Simulation summary

| Formula | Space group | System | Theory | Remark | Result |
|---|---|---|---|---|---|
| YScAlN3 | P3m1 | neutral Al on the Y site, 24-atom simulation cell | DFT-PBEsol | - | theoretical maximum bandgap in the neighbourhood of the Fermi energy 0.728 eV; theoretical HOMO-LUMO gap 0.728 eV |
| Be2CdZnTe3Se | Cm | (010) surface, 10.3 Å film | DFT-PBEsol | - | mean distance to the closest neighbouring atom 2.379 Å; slab thickness between the outermost nuclei 8.762 Å; shortest interatomic distance d_min 2.140 Å |
| ordered Sn0.5Ge0.5(0001) surface | R-3m | 21.2-Å-thick slab passivated with hydrogen | PW91 | - | E_vac − EF 4.51 eV |
| WSSe | R3m | 2D sheet, 5 layers thick | DFT-PBE | doubtful | E_vac − EF 5.61 eV |
| Li2SiO3 | Cmc21 | (110) surface, 9.3 Å film | DFT (r2SCAN) | - | E_surf 1.08 J/m² |
| ZrZn2Ga | P4/mmm | neutral Zn on the Zr site, 32-atom supercell, elemental reference states | DFT-PBEsol | doubtful | E_form 3.14 eV |
| MoAl2 | Cmmm | Ga atom occupying an Al lattice site (site 2 of 3), 1 in every 36 substituted | DFT (LDA) | doubtful: it includes the strain energy of another functional's geometry | substitution energy 0.16 eV |
| ZrWO4 | Pc | - | DFT-PBEsol | doubtful: the cell and its end members may not have kept one structure | mixing enthalpy with respect to P21/c ZrO2 and P21/c WO2 53.80 meV per atom |